Simulation summary

Q: What does DFT-PBE give for Mg6As2BiSb [C2, monoclinic]?
A: The volume is 27.3 Å³/atom.

Task: estimate the mBJ result for Hf2Zr3O10 [R-3m, rhombohedral].
Answer: mean electron effective mass 1.40 m_e

Q: What does DFT-PBE give for LaPt2Si [R-3m, rhombohedral] (uniaxial strain ε = +1% along [11-20])?
A: The density of states within about 0.2 eV of the Fermi level is 0.450 states/eV per atom, the mean Fermi velocity is 6.212 10⁵ m/s, the energy relative to the unstrained cell is 0.788 meV/atom and the uniaxial stress, positive in tension is 1.199 GPa.

Task: estimate the DFT-PBEsol result for CdCoO3 [Pm-3m, cubic].
Answer: density 7.164 g/cm³, mean distance to the nearest neighbour 2.006 Å, lattice constant a 3.705 Å and mean distance from the Cd site to its 12 nearest neighbours 2.620 Å

Task: estimate the DFT-PBE result for a 2D sheet of VS2 (vanadium disulfide).
Answer: work function 5.90 eV

Task: estimate the Stillinger-Weber (force field) result for a 2D sheet of W2Se3S (remark: without LO-TO splitting).
Answer: highest zone-center phonon frequency 462 cm-1

Task: estimate the DFT-PBEsol result for Sr2RuNbO6 [C2/m, monoclinic] (biaxial ε∥ = +0.8%, (001) plane).
Answer: longest distance from Sr to its first shell of neighbours 3.005 Å and strain normal to the (001) plane -0.826 %

Q: What does DFT (r2SCAN) give for Mg7ZnO8 [P2/m]?
A: The volume is 9.3 Å³/atom.